HfO2 in Pca21, Ta on Hf's site next to interstitial H, charge 0, C1 symmetry, atom: the defect's H, with 1 Ta, 5 O and 1 Hf as neighbours by DFT (r2SCAN) => on-site force constant (stiffest axis, with all other atoms held) 12.4 eV/Å², on-site force constant (middle axis, with all other atoms held) 5.85 eV/Å², on-site force constant (softest axis, with all other atoms held) 5.20 eV/Å², harmonic zero-point energy with H less that with D 77 meV
wurtzite GaN in P63mc, Al on Ga's site next to interstitial Be, charge +2, Cs symmetry, atom: the defect's Al, with 4 N and 1 Be as neighbours by DFT (r2SCAN) (remark: further local modes may be missing) => on-site force constant (stiffest axis, with all other atoms held) 28.7 eV/Å², on-site force constant (middle axis, with all other atoms held) 24.0 eV/Å², on-site force constant (softest axis, with all other atoms held) 13.6 eV/Å²
rutile stannic oxide, F_O-N_O pair, charge 0, C2v symmetry, atom: the defect's N, with 3 Sn as neighbours by DFT (r2SCAN) => on-site force constant (stiffest axis, with all other atoms held) 31.4 eV/Å², on-site force constant (middle axis, with all other atoms held) 29.3 eV/Å², on-site force constant (softest axis, with all other atoms held) 3.55 eV/Å²
2H-molybdenum(IV) sulfide in P6₃/mmc, no. 194, O_S-O_S pair, 2H polytype, at the measured lattice, charge 0, D3h symmetry, atom: the other of the defect's two O, with 3 Mo and 1 O as neighbours by DFT (r2SCAN) => on-site force constant (stiffest axis, with all other atoms held) 19.4 eV/Å², on-site force constant (middle axis, with all other atoms held) 12.0 eV/Å², on-site force constant (softest axis, with all other atoms held) 12.0 eV/Å²
zinc-blende aluminium arsenide, O_As, charge +1, C3v symmetry, atom: the defect's O, with 3 Al as neighbours by DFT (r2SCAN) (remark: the structure may be metastable in r2SCAN) => on-site force constant (stiffest axis, with all other atoms held) 10.1 eV/Å², on-site force constant (middle axis, with all other atoms held) 10.1 eV/Å², on-site force constant (softest axis, with all other atoms held) 5.59 eV/Å²
2H-WS2 in P63/mmc, C on S's site next to a vacancy of W, 2H polytype, at the measured lattice, charge 0, C1 symmetry, atom: the defect's C, with 3 S and 2 W as neighbours by DFT (r2SCAN) => on-site force constant (stiffest axis, with all other atoms held) 25.9 eV/Å², on-site force constant (middle axis, with all other atoms held) 22.1 eV/Å², on-site force constant (softest axis, with all other atoms held) 9.94 eV/Å²